First-principles data

transition-state theory on rev-vdW-DF2//r²SCAN+rVV10 predicts that the reaction O-H* + SiH3(NSi2H6) → O-SiH3* + disilazane on amorphous SiO2 with 4.1 OH per nm² (1.45 nm² cell, gas at 10 Pa) (remark: this method missed its lab check on sticking probabilities; one patch of a glass that a learned potential made; the slab has a lower form) has a Arrhenius activation energy of the reaction from the adsorbed state (250 °C) of 0.42 eV, a log10 of the rate constant of the reaction from the adsorbed state in s⁻¹ (250 °C) of 7.0, a log10 of the reverse rate constant in s⁻¹ (250 °C) of 3.3 and a log10 of the reaction probability per collision (250 °C) of -5.1.